Calculated properties

## Cu on the Pd(100) seed (−2% strain, 0.001 ML/s deposition at 290 K)
PBE hop and exchange barriers with kinetic Monte Carlo results
atoms swapped into the seed: 0.0 %

## Ag film deposited at 0.5 ML/s on the Pd(100) substrate held at 285 K
PBE hop and exchange barriers with kinetic Monte Carlo results
atoms swapped into the seed: 0.0 %

## Pd on Pd(100), at 345 K and 0.001 ML/s
PBE hop and exchange barriers with kinetic Monte Carlo results
atoms swapped into the seed: 0.0 %

## Au on the Pd(100) seed (+2% strain, 0.2 ML/s deposition at 365 K)
PBE hop and exchange barriers with kinetic Monte Carlo results
atoms swapped into the seed: 0.3 %

## rhodium homoepitaxy on the (100) surface at a growth temperature of 700 K and a growth rate of 10 ML/s
PBE hop and exchange barriers with kinetic Monte Carlo results
atoms swapped into the seed: 0.0 %

## Ag on Ag(100) at +2% strain, at 250 K and 0.05 ML/s
PBE hop and exchange barriers with kinetic Monte Carlo results
atoms swapped into the seed: 0.0 %

## aluminum homoepitaxy on the (100) surface at a growth temperature of 270 K and a growth rate of 0.17 ML/s
PBE hop and exchange barriers with kinetic Monte Carlo results
atoms swapped into the seed: 0.0 %